| crystal | case | method | remark | fragmentation energy into adsorbed clusters of 2 and 2 atoms [eV] |
|---|---|---|---|---|
| 4-atom Fe nanocluster on a single-layer 1T-HfS2 nanosheet | most favorable adsorption geometry found, cluster unreacted with the surface | r2SCAN+rVV10 | this method missed its lab check; rests on an intact structure that is metastable against reacting with the surface | 0.59 |